DFT results

full-Heusler TiFe₂Si; vdW-DF2; incompressibility: 200 GPa
CuAl₂AsSe₂ (No. 119), (100) facet, film 3.9 angstroms in thickness; PBEsol; electron affinity χ: 4.04 eV
Zr₂Co₂Sn (No. 65), (100) facet, film 5.8 angstroms in thickness; r²SCAN; average nearest-neighbor distance ⟨d_NN⟩: 2.519 angstrom; slab thickness d between the centres of the outermost atoms: 4.122 angstrom; smallest interatomic separation: 2.481 angstrom
Ta2WRu9 (P4/mmm), neutral W-on-Ru antisite (site 1 of 4), 48-atom cell; PBEsol; density of states within about 0.4 eV of the Fermi energy: 1.015 states/eV per atom
Sb₂SSe₂ (No. 160), nanosheet, 1-layer-thick film; HSE06+D3; conduction-band effective mass: 0.13 m_e
Pb₄SnSSe₄ (No. 12); PBEsol; E_form: -0.52 eV atom⁻¹
wurtzite MgTe (P63mc), P substituting for Mg, 1 in 24; DD-r2SCANH; calculated widest band gap in the vicinity of the Fermi level: 2.265 eV; calculated energy gap between occupied and unoccupied states: 2.265 eV; net spin magnetisation per cell: 1 Bohr magnetons; largest local spin magnetic moment μ_spin: 0.323 Bohr magnetons [lab value: undoped MgTe (β, wurtzite, P63mc): band gap = 3.49 eV (direct)]
Ta₂RuFe₃ (No. 194), (10-10) facet, film 4.1 angstroms in thickness; r²SCAN; magnetic moment: 1.35 μB per atom
RhPd3 (Pm-3m), neutral C interstitial, 32-atom cell, Pd-rich; LDA (remark: doubtful: it includes the strain energy of another functional's geometry); E_form: 0.07 eV
B3Si (Imma), Ni substituting for Si (site 1 of 2), 1 in 8; WC (remark: doubtful: the moment doesn't fit the electron count, so bands are partly filled on this k-mesh); net spin magnetisation per cell: 1.576 Bohr magnetons; largest local spin magnetic moment μ_spin: 0.601 Bohr magnetons
Fe4Pt4Ni (I4/mmm), (110) surface, 11.4 Å film; PBEsol; surface energy σ: 2.53 J/m²
UGa₃ (No. 221), neutral U monovacancy, 32-atom host supercell, U-rich regime; LDA; E_form: 2.25 eV
In₂Te₃ (No. 8), As substitutional on Te (3-fold site), 1/21 substitution; LDA; calculated energy gap between occupied and unoccupied states: 0.000 eV
cinnabar-type CdTe, Cl substitutional on Te, 1/12 substitution; optB86b-vdW (remark: doubtful: it includes the strain energy of another functional's geometry); substitution energy: -0.30 eV
IrRh3 (Pm-3m), (111) surface, 8.8 Å film; HSE06 (remark: doubtful); density of states within about 0.2 eV of the Fermi energy: 1.038 states/eV per atom
Sr₂In₃GaO₈ (No. 166); r²SCAN; Voigt–Reuss–Hill shear modulus: 31.43 GPa; Hill-averaged Young's modulus: 87.38 GPa; enthalpy of mixing ΔH_mix from the Fd-3m end members SrIn₂O₄ and SrGa₂O₄: 7.078 meV/atom; Poisson's ratio from the Hill-averaged bulk and shear moduli: 0.390; longitudinal sound velocity v_l (polycrystalline): 5.442 km s⁻¹; isotropic aggregate V_S: 2.310 km s⁻¹